Se₆₆.₆₇Ge₃₃.₃₃ glass
functional: r2SCAN+rVV10
remark: a learned potential made the glass
optical relative permittivity ε_opt: 6.14
static relative permittivity: 8.70

an amorphous solid of 58.1% CaO, 27.1% Al2O3, 7.9% SiO2, 6.9% MgO by moles
functional: r2SCAN+rVV10
remark: a learned potential made the glass
optical relative permittivity ε_opt: 2.86
static relative permittivity: 10.7

Hf₀.₉Al₀.₁O₀.₇₈N₀.₇₈ glass
functional: r2SCAN+rVV10
remark: a learned potential made the glass
optical relative permittivity ε_opt: 5.84
static relative permittivity: 25.1

(Ta₂O₅)₀.₄₂₆(Ga₂O₃)₀.₂₁₃(TiO₂)₀.₃₆₁ glass
functional: r2SCAN+rVV10
remark: a learned potential made the glass
optical relative permittivity ε_opt: 4.23
static relative permittivity: 18.9

amorphous Ta52Y37Si11 oxide
functional: r2SCAN+rVV10
remark: a learned potential made the glass
optical relative permittivity ε_opt: 3.95
static relative permittivity: 18.1

(Al₂O₃)₀.₅₁₃(Li₂O)₀.₁₆₈(SrO)₀.₃₁₉ glass
functional: r2SCAN+rVV10
remark: a learned potential made the glass
optical relative permittivity ε_opt: 2.76
static relative permittivity: 9.17

(MgO)₀.₄₃₆(Al₂O₃)₀.₂₁₂(HfO₂)₀.₃₅₂ glass
functional: r2SCAN+rVV10
remark: a learned potential made the glass
optical relative permittivity ε_opt: 3.35
static relative permittivity: 13.1

(La₂O₃)₀.₃₅₁(HfO₂)₀.₄₇₃(Al₂O₃)₀.₁₇₆ glass
functional: r2SCAN+rVV10
remark: a learned potential made the glass
optical relative permittivity ε_opt: 3.91
static relative permittivity: 19.4

Ge₁₅Sb₃₄Se₅₁ glass (at.%)
functional: r2SCAN+rVV10
remark: a learned potential made the glass
optical relative permittivity ε_opt: 12.6
static relative permittivity: 28.9

amorphous Si48Y36Al16 oxide
functional: r2SCAN+rVV10
remark: a learned potential made the glass
optical relative permittivity ε_opt: 2.91
static relative permittivity: 9.43

(Al₂O₃)₀.₃₇₉(HfO₂)₀.₅₅₂(SrO)₀.₀₆₉ glass
functional: r2SCAN+rVV10
remark: a learned potential made the glass
optical relative permittivity ε_opt: 3.49
static relative permittivity: 13.0

Si₅₀N₃₅H₁₅ glass (mass density 2.273 g cm⁻³)
functional: r2SCAN+rVV10
remark: a learned potential made the glass
optical relative permittivity ε_opt: 6.03
static relative permittivity: 10.0

(SnO₂)₀.₃₉₅(In₂O₃)₀.₁₉(Al₂O₃)₀.₁₇(ZnO)₀.₂₄₅ glass
functional: r2SCAN+rVV10
remark: a learned potential made the glass
optical relative permittivity ε_opt: 3.91
static relative permittivity: 14.0

Si₅₂N₃₈O₁₀ glass (at.%, mass density 2.454 g cm⁻³)
functional: r2SCAN+rVV10
remark: a learned potential made the glass
optical relative permittivity ε_opt: 6.43
static relative permittivity: 11.1

(Ta₂O₅)₀.₅₅(ZrO₂)₀.₄₅ glass
functional: r2SCAN+rVV10
remark: a learned potential made the glass
optical relative permittivity ε_opt: 4.44
static relative permittivity: 20.1

amorphous Si54Li30Al16 oxide
functional: r2SCAN+rVV10
remark: a learned potential made the glass
optical relative permittivity ε_opt: 2.33
static relative permittivity: 5.52

amorphous Hf70Ta12Zr10La8 oxide
functional: r2SCAN+rVV10
remark: a learned potential made the glass
optical relative permittivity ε_opt: 4.45
static relative permittivity: 21.1

amorphous Bi49Ti31Nb20 oxide
functional: r2SCAN+rVV10
remark: a learned potential made the glass
optical relative permittivity ε_opt: 5.33
static relative permittivity: 31.7

(Al₂O₃)₀.₄₀₅(HfO₂)₀.₄₁₃(Y₂O₃)₀.₁₈₃ glass
functional: r2SCAN+rVV10
remark: a learned potential made the glass
optical relative permittivity ε_opt: 3.48
static relative permittivity: 13.9

amorphous Hf57Al43 oxynitride with 18% N
functional: r2SCAN+rVV10
remark: a learned potential made the glass
optical relative permittivity ε_opt: 4.19
static relative permittivity: 16.3

82.9SiO₂·11.5B₂O₃·4.3Na₂O·1.3Al₂O₃ glass
functional: r2SCAN+rVV10
remark: a learned potential made the glass
optical relative permittivity ε_opt: 2.17
static relative permittivity: 4.38

(TiO₂)₀.₈₃(Nb₂O₅)₀.₁₇ glass
functional: r2SCAN+rVV10
remark: a learned potential made the glass
optical relative permittivity ε_opt: 5.34
static relative permittivity: 30.9

Si₀.₅₈Al₀.₄₂O₁.₃₄₇N₀.₂₉₆ glass
functional: r2SCAN+rVV10
remark: a learned potential made the glass
optical relative permittivity ε_opt: 2.73
static relative permittivity: 6.33

amorphous Ge44Si23Te20Se13
functional: r2SCAN+rVV10
remark: a learned potential made the glass
optical relative permittivity ε_opt: 15.5
static relative permittivity: 22.9